At the DD-PBE0 on r2SCAN+rVV10 geometries level, rock-salt MgO with 1 Al for Mg and 1 N for O in 16 formula units (lowest arrangement found, stress-free, space group I4mm) (remark: not checked against measurements) shows a calculated VBM–CBM gap of 6.62 eV.
According to HSE06 on r2SCAN+rVV10 geometries, cubic zinc-blende GaN with 16.7% of the cations substituted by Mg and 16.7% by Sn (cell and ions relaxed to zero stress, single Ga32Mg8Sn8N48 SQS cell) (remark: this method missed its lab check) has a calculated VBM–CBM gap (counting any defect levels) of 2.21 eV.
At the PBEsol level, Y/Ta co-doped orthorhombic Pbcn Hf0.5Zr0.5O2 with 6.25% Y and 6.25% Ta on the cation sites (in-plane cell vectors of the polar phase's (001) plane scaled by -2% biaxial strain, own orientation of lowest energy, one special quasi-random Hf14Zr14Y2Ta2O64 cell) (remark: not checked against measurements) shows a calculated VBM–CBM gap (counting any defect levels) of 4.20 eV.
At the HSE06 on r2SCAN+rVV10 geometries level, wurtzite-structure AlN containing 16.7 at.% zinc and 16.7 at.% titanium relative to total cations (ε = -3% (biaxial), (0001) film, Al32Zn8Ti8N48 SQS supercell, collective wurtzite-to-wurtzite inversion via the layered-hexagonal geometry) shows a calculated VBM–CBM gap (at the transition state) of 1.94 eV.
At the r2SCAN level, Li-substituted polar orthorhombic HfO2 with Li on 6.25% of cation sites and 4.69% of the O sites vacant to compensate it (cell and ions relaxed to zero stress, single Hf30Li2O61 SQS cell) (remark: not checked against measurements) shows a calculated VBM–CBM gap (counting any defect levels) of 4.53 eV.
At the HSE06 on r2SCAN+rVV10 geometries level, P42/nmc tetragonal HfO2, Gd on 12.5% of cation sites, compensating O vacancies on 3.12% of O sites (in-plane cell vectors of the polar phase's (111) plane scaled by 0% biaxial strain, own orientation of lowest energy, one special quasi-random Hf28Gd4O62 cell) (remark: not checked against measurements; the tetragonal cell is distorted, and is tetragonal only on average; 4f levels left out) shows a calculated VBM–CBM gap (counting any defect levels) of 6.00 eV.
At the HSE06 on r2SCAN+rVV10 geometries level, a heterostructure of monolayer ZrS2 on polar monolayer CuInP2Se6 (√3×√3 on 1×1, 30° twist, polar layer lattice-matched by strain, its polarization P directed toward ZrS2, contact at its Cu-side surface) (remark: not checked against measurements) shows a calculated VBM–CBM gap of 0.98 eV.
According to HSE06 on r2SCAN+rVV10 geometries, Lu-substituted polar orthorhombic Hf0.5Zr0.5O2 with Lu on 6.25% of cation sites and 1.56% of the O sites vacant to compensate it (in-plane cell vectors of the polar phase's (111) plane scaled by 0% biaxial strain, own orientation of lowest energy, one special quasi-random Hf15Zr15Lu2O63 cell) (remark: not checked against measurements) has a calculated VBM–CBM gap (counting any defect levels) of 4.93 eV.